Simulation summary

Crystal & Symmetry & Method & Lowest optical phonon at the zone centre (negative if imaginary) [cm⁻¹] \\
\hline
MoPd₇ intermetallic & I4/mmm, no. 139 & MEAM (force field) & 94.19 \\
Y₂PdCuAl₄ intermetallic & Amm2, no. 38 & DFT-PBEsol & 108.8 \\
La4AuAg2Ga & R-3m & DFT-PBEsol & 41.10 \\
ScSiTe3 & P-31m & rev-vdW-DF2 & 54.82 \\